Computed values

compound & case & theory & Bader net charge Q_ads [e] & ΔΦ_ads [eV] & highest unscaled harmonic adsorbate frequency ω_max [1/cm] \\
\hline
RhF₆ on Rh(111) with 9.9 preadsorbed F atoms per nm² & lateral cell area: 1.01 nm² & rev-vdW-DF2 & -0.88 & 0.75 & 655 \\